DFT results

r2SCAN run on orthorhombic ZrMo2O8, ε_[010] = +1%, uniaxial finished: longest distance from Zr to its first shell of neighbours = 2.114 Å, mean transverse strain = -0.263 %